First-principles data

[HSE06 on r2SCAN+rVV10 geometries] unsupported (100) nanosheet comprising 6 cationic layers of orthorhombic Pbcn-ZrO2, 5.0 x 5.6 x 5.2 Å reference cell for hkl, uncovered surfaces (remark: not checked against measurements; the Pbcn crystal isn't quite a minimum; it may have no barrier to the lower form; only metastable; the k-mesh can miss a band edge): electron affinity (from the bulk band edge, face with the higher vacuum level) = 2.70 eV, electron affinity (from the bulk band edge, face with the lower vacuum level) = 2.70 eV
[r2SCAN+rVV10] a free-standing (001) film of 6 cation layers cut from monoclinic (P21/c) HfO2, at +3% biaxial strain, bare (remark: not checked against measurements; the k-mesh can miss a band edge): electron affinity (from the bulk band edge, mean of both faces) = 3.07 eV
[r2SCAN+rVV10] free-standing (-111) slab of monoclinic (P21/c) Hf0.5Zr0.5O2 with 5 cation layers, hafnium planes alternating with zirconium planes, each surface having 4 oxygen atom(s) per 44 Å² cell replaced with 2 fluorine atoms apiece (remark: not checked against measurements; the k-mesh can miss a band edge): electron affinity (from the bulk band edge, face with the higher vacuum level) = 5.65 eV, electron affinity (from the bulk band edge, face with the lower vacuum level) = 5.60 eV